Calculated properties

Crystal & Symmetry & Theory & Result \\
\hline
CoPuF$_{6}$ & R$\bar{3}$ & r²SCAN+U & Co spin moment magnitude (with SOC) 2.65 Bohr magnetons; Pu spin moment magnitude (with SOC) 3.34 Bohr magnetons; total spin magnetization with SOC 0.84 μB per formula unit \\
Mo5B2P & I4/mcm & DFT (r2SCAN) & formation energy -0.44 eV atom⁻¹ \\